DFT results

transition-state theory on optB88-vdW//r2SCAN+rVV10 run on bare Cu(111), reaction Ru(tmm)(CO)3 → Ru(tmm)(CO)2* + CO* (Ru(tmm)(CO)3 = tricarbonyl(trimethylenemethane)ruthenium) at a full inhibitor layer of CF3COOH (bound by CF3COOH → C2O2F3* + ½ H2; 6.1 per nm²), 1.48 nm² cell, gas at 10 Pa (remark: not checked against measurements; a surface atom is drawn up, over an unknown barrier; an unconfirmed saddle; the product can fall back, so it assumes a further step that takes 1 s; with estimated vibrations) finished: log10(net TOF / s⁻¹) at 150 °C, without competing reactions = -28.1, log10(net TOF / s⁻¹) at 250 °C, without competing reactions = -25.3, log10(net TOF / s⁻¹) at 350 °C, without competing reactions = -23.3
rev-vdW-DF2 run on CH2NH2 adsorbed on Si-terminated HfSi(210) (axes b < c < a) (remark: this method missed its lab check) finished: formation energy taking CH4(g), NH3(g) and H2(g) as reference states = 0.49 eV
RPBE//r2SCAN+rVV10 run on clean m-HfO2(-111), reaction Hf* + 2 AlCl3(g) → [2 Al in Hf's place, with 2 Cl adsorbed]* + HfCl4(g) at a top Hf atom (originally bonded to 6 O), simulation cell with a 1.31 nm² cross-section parallel to the surface (remark: not checked against measurements) finished: conversion reaction energy = -1.84 eV
r2SCAN+rVV10//rev-vdW-DF2 run on splitting of surface-bound Si2H6 into 2 surface-bound SiH3 fragments on ruthenium(0001) with a pre-existing oxygen coverage of 5.9 atoms per nm², 1.02 nm² of surface per periodic cell (remark: the same calculation in rev-vdW-DF2 missed its lab check on clean surfaces' barriers) finished: reverse reaction barrier with respect to separately adsorbed products = 0.73 eV, transition-state energy relative to the gas-phase reactant = -3.99 eV
r2SCAN+rVV10 run on methyl-terminated amorphous SiO2 with residual OH (2.8 Si-CH3 and 1.4 OH per nm²), a model of SiOCH, reaction CoCp(CO)2 → Co(C5H5)(CO)* + CO (CoCp(CO)2 = dicarbonyl(cyclopentadienyl)cobalt) at a full inhibitor layer of bis(dimethylamino)dimethylsilane (bound by SiMe2(NMe2)2 + H* → SiC4H12N* + C2H7N; 0.7 per nm²), cell footprint 1.45 nm² (remark: one patch of a glass that a learned potential made; the slab may have a lower form) finished: reacting Co-O distance at the transition state = 2.20 Å, reacting Co-C distance at the transition state = 2.53 Å
a collision-limit estimate on r2SCAN-D4//PBE0-D3(BJ) run on gas-phase reaction Si(NHMe)(OMe)3 → Si(OMe)3 + NHMe (remark: not checked against measurements) finished: log₁₀ of the upper-bound high-pressure-limit rate coefficient in s⁻¹ at 200 °C = -26.7, log₁₀ of the upper-bound high-pressure-limit rate coefficient in s⁻¹ at 300 °C = -18.7, log₁₀ of the upper-bound high-pressure-limit rate coefficient in s⁻¹ at 400 °C = -13.0
BEEF-vdW on rescaled rev-vdW-DF2 geometries run on Cl_Ti in Ti(0001) (site depth 2.2 Å), off-site relaxation of Cl (remark: the same calculation in rev-vdW-DF2 missed its lab check on pure metals; magnetic, but relaxed without spin; a whole plane shifted sideways, so it may depend on the slab's size; metastable, as a structure with a displaced host atom lies lower; reference state: a whole plane shifted sideways, so it may depend on the slab's size) finished: ΔE_seg (this site minus the equivalent site at 4.5 Å depth) = 0.00 eV
harmonic transition-state theory on RPBE//rev-vdW-DF2 run on the reaction CCH2CH2CCCH2CHC* → CH2CCCH2CHC* + CH2C* on Ir(211) finished: log10 of the rate constant of the forward reaction in s⁻¹ at 200 °C = -3.8, log10 of the rate constant of the forward reaction in s⁻¹ at 300 °C = -0.7, log10 of the rate constant of the forward reaction in s⁻¹ at 400 °C = 1.6, log10 of the reverse rate coefficient in s⁻¹ per surface site at 300 °C, for unit coverages of the reacting species = -0.3
harmonic transition-state theory on RPBE//rev-vdW-DF2 run on the reaction Ni(CH2CHCH2)(Cp)* + H* → Ni(Cp)* + CH3CHCH2* on Al/Ni-terminated NiAl(110) (remark: the path may rise further; only an estimate, as no saddle converged) finished: common logarithm of the rate constant of the forward reaction in s⁻¹ per site, at 200 °C and unit coverages = 0.8, common logarithm of the rate constant of the forward reaction in s⁻¹ per site, at 300 °C and unit coverages = 2.7, common logarithm of the rate constant of the forward reaction in s⁻¹ per site, at 400 °C and unit coverages = 4.0, log10 of the reverse rate coefficient in s⁻¹ per surface site at 300 °C, for unit coverages of the reacting species = -5.4
r2SCAN + transition-state theory with r2SCAN vibrations run on AuAl [P21/m], interstitial Au, cell with β = 92° (remark: this method missed its lab check on diffusion in compounds) finished: log D_defect (D in cm²/s, base 10) at 300 °C across (100) = -9.8
LAK on r2SCAN geometries run on amorphous phase of In-Ga-Zn-O with 2:1:2 cation stoichiometry, Zn atom (bonded to 4 O at 1.95 to 2.20 Å), quenched sample no. 3, free of defects (remark: such values missed their lab check; a learned potential made the glass) finished: ⁶⁷Zn quadrupolar coupling constant C_Q = 28.3 MHz
r2SCAN-D4/SMD//B3LYP-D4 run on Ge–O bond breaking by HCl(aq) in the oxide of SiGe modeled as a Ge(OH)2F-OSiH3 cluster, 3 extra explicit H2O, [preassociated etchant] = 1 M, associative mechanism (remark: this method missed its lab check) finished: Gibbs free energy of the reactant complex relative to the separated reactants at 25 °C = 14.1 kJ/mol, Gibbs free energy of the first transition state (Ge-Cl bond formation) relative to the separated reactants at 25 °C = 19.6 kJ/mol, free-energy difference at 25 °C (first intermediate, an adduct, minus separated reactants) = -1.1 kJ/mol, G(INT2, adduct) − G(separated reactants) at 25 °C = 18.8 kJ/mol, G_rel of the 3rd TS (Ge-O bond-breaking step, T = 25 °C, zero at isolated reactants) = 30.0 kJ/mol, free energy of the product complex with respect to the isolated reactants at 25 °C = 18.8 kJ/mol
r2SCAN+rVV10 run on perovskite-phase SrTiO3 with C occupying 1 of the Ti sites in 4 formula units, P1, fully optimized at zero pressure (remark: not checked against measurements) finished: oxygen character of the valence-band-edge states = 0.97, titanium character of the conduction-band-edge states = 0.94
r2SCAN ΔSCF run on amorphous phase of In-Ga-Zn-O with 2:1:1 cation stoichiometry, O atom (neighbours Ga at 1.90 Å (which has 4 O), In at 2.06 Å (4 O), In at 2.14 Å (6 O); 2.94 Å from the defect) at an O vacancy holding one H (charge +1; as H on metal; the missing O was bonded to 1 In, 1 Ga and 1 Zn; nearest metals Ga at 1.8 Å, In at 2.3 Å, Zn at 2.6 Å, Ga at 3.3 Å and Zn at 3.5 Å) (remark: not checked against measurements; a learned potential made the glass; without the cell's charged background, about 0.2 eV higher per unit of positive charge) finished: O 1s core-level binding energy shift relative to the O average in the defect-free film = 0.10 eV
PBE0-D3(BJ) run on gas-phase reaction In(NMe2) → In + NMe2 finished: r(In-N), leaving ligand, reactant geometry = 2.089 Å, total Wiberg-Mayer bond order to the leaving ligand = 0.95, relaxed force constant of the dissociating bond = 222 N/m, Bader charge of the leaving ligand in the reactant = -0.59 e, electronic dissociation energy with fragments kept at their geometries in the reactant = 254 kJ/mol
r2SCAN+rVV10//rev-vdW-DF2 run on CH2CH* → CH2C* + H* on Rh(111) (remark: the same calculation in rev-vdW-DF2 missed its lab check; the slab's lower magnetic state isn't used) finished: energy barrier for the surface reaction from the adsorbed initial state = 0.12 eV
PBEsol run on antipolar orthorhombic (Pbca) HfO2 doped with 37.5 cat.% Ti, fully relaxed, single Hf20Ti12O64 SQS (remark: not checked against measurements) finished: E − E_mono = 82.3 meV per formula unit
r2SCAN run on Fe-doped monoclinic HfO2 (P21/c) with Fe on 12.5% of cation sites and charge-compensating vacancies on 3.12% of O sites, fully relaxed, single Hf28Fe4O62 SQS finished: average clamped static dielectric constant = 18.1, smallest eigenvalue of the static ε_r tensor at zero strain change = 15.6, intermediate principal static dielectric constant (strain-clamped) = 18.5, largest principal static relative permittivity ε^S = 20.3
HSE06 run on P21/c HfO2 co-doped with 12.5% Y and 6.25% Si on the cation sublattice, charge-compensated by vacancies on 3.12% of O sites, fully relaxed, single Hf26Y4Si2O62 SQS (remark: not checked against measurements) finished: mean high-frequency relative permittivity = 4.04
PBEsol run on polar orthorhombic (Pca21) Hf0.5Zr0.5O2 with Y on 6.25% of the cation sites and compensating vacancies on 1.56% of the O sites, (001) film at 0% biaxial strain, one quasi-random Hf15Zr15Y2O63 cell, uniform polarization reversal with the polar and spacer layers swapping roles (remark: not checked against measurements) finished: energy barrier to polarisation reversal, ΔE_b = 47.3 meV per formula unit, energy difference between the reversed and initial states at fixed dopant positions = 17.3 meV per formula unit, half of the polarisation reversal 2P_s along the c-axis = 49.0 μC cm⁻²
r2SCAN+rVV10 run on otherwise clean Si(001)-(2×1) with one subsurface As atom directly below the reaction site, reaction Cl* + H* → HCl(g) (recombinative desorption) at neighbouring atoms of two dimers in one row (Si-Cl and Si-H), cell cross-section 2.36 nm² parallel to the surface (remark: not checked against measurements) finished: reaction energy including product desorption = 2.92 eV
r2SCAN run on interstitial oxygen in amorphous indium gallium oxide (In:Ga = 1:1), site hosting a peroxo group at defect charge 0, one O having Ga and In neighbors at 1.92 and 2.27 Å respectively, its partner two Ga at 1.91 and 2.05 Å (remark: a learned potential made the glass; not checked against measurements, and a related check on crystals missed; one site in one model) finished: E(0/2-) - E_VBM = 1.07 eV
optB88-vdW//r2SCAN+rVV10 run on disordered RuO2 on Ru(0001) with an OH density of 3.8 nm⁻² (ruthenium native-oxide model), reaction HfCl4 → HfCl3* + Cl* at a full inhibitor layer of aniline (bound by aniline + OH* → C6H6N* + H2O; 3.8 per nm²), less one molecule per cell,, cell footprint 1.57 nm² (remark: not checked against measurements; its electronic state is in doubt; one patch of a glass that a learned potential made) finished: energy of the adsorbed products relative to the separated reactants = -2.81 eV
rev-vdW-DF2 run on substitutional Sn on one Al site 2.3 Å below the Al-terminated θ-CuAl2(001) surface finished: height of the tin atom over the uppermost atoms of the pristine surface = -2.23 Å, off-centre displacement of the tin atom = 0.11 Å, shortest Sn–Cu distance = 2.66 Å, shortest Sn–Al distance = 2.77 Å, Bader effective charge of Sn = -0.36 e, largest atomic displacement in the host lattice = 0.23 Å
r2SCAN run on InGaZnO4 (amorphous, low density, 5.24 g/cm³), Ga atom (bonded to 4 O; 3.71 Å from the defect) at interstitial H (charge -1; as H on metal; nearest metals In at 1.7 Å, Ga at 3.1 Å, Ga at 3.5 Å, Zn at 3.7 Å and Ga at 3.7 Å) (remark: such values missed their lab check; a learned potential made the glass; usually not the lowest form at this charge; the sign means little, as η is near 1) finished: ⁷¹Ga quadrupole coupling constant (C_Q) = 28.8 MHz, asymmetry parameter η of the electric field gradient tensor = 0.96
r2SCAN-D4//ωB97X-D3(BJ) run on gas-phase dissociative ionization e⁻ + AlHEt → AlH + C2H5⁺ + 2 e⁻ (remark: not checked against measurements) finished: thermochemical threshold at 0 K = 10.12 eV
r2SCAN run on Er-doped, O-deficient tetragonal Hf0.5Zr0.5O2 (P42/nmc) with Er on 6.25% of cation sites and compensating vacancies on 1.56% of O sites, Hf15Zr15Er2O63 SQS supercell, one configuration, matched to the polar phase's (111) plane at -2% biaxial strain, own lowest-energy orientation (remark: not checked against measurements; the tetragonal cell is distorted, and is tetragonal only on average) finished: shortest pseudocubic lattice parameter = 5.094 Å, b_pc (a_pc ≤ b_pc ≤ c_pc) = 5.097 Å, largest of the three pseudocubic cell lengths = 5.227 Å
PBE0-D3(BJ) run on gaseous BMe2(CH2Ph) finished: minimum B-C distance from the central atom to a ligand = 1.562 Å, d_max(B-C), center to ligand = 1.581 Å, IAO partial charge of the central B atom = 0.40 e, central-atom B charge from Bader charge analysis = 2.00 e
CCSD(T) with measured sublimation enthalpies and rev-vdW-DF2's formation energy of the solid run on the reaction RhH(PF3)4(g) + SiH4(g) → RhSi(s) + 4 PF3(g) + 5/2 H2(g) finished: ΔH_rxn(298 K) = 0.01 eV
CCSD(T)//ωB97X-D3(BJ) run on dissociative electron capture by gaseous IrO2F to give IrO2⁻ and atomic fluorine (remark: not checked against measurements; some of this molecule's thresholds have a large triples correction) finished: thermochemical threshold at 0 K = 0.48 eV
CCSD(T)//PBE0-D3(BJ) run on the gas-phase reaction [AgI]2 → 2 AgI (remark: not checked against measurements) finished: dissociation enthalpy ΔH at 298 K = 193.2 kJ/mol
r2SCAN+rVV10 with HSE06 band edges run on tellurium-I, interstitial Ru atom (Ru_i) (remark: a lower state may be missing; a charge may not be stable; this method missed its lab check) finished: highest stable charge state = 2 e